Calculated properties

When Pb3SnTeSSe2 [C2/m] is calculated with HSE06 (remark: doubtful: it includes the strain energy of another functional's geometry), the formation energy referenced to the R-3m phases of Pb3SnS2Se2 and Pb3SnTe2Se2 is 24.28 meV per atom.
We ran r²SCAN on Pb6Sn2TeS3Se4 [Cm] and found that its formation energy referenced to the R-3m phases of Pb3SnS2Se2 and Pb3SnTe2Se2 is 5.676 meV per atom.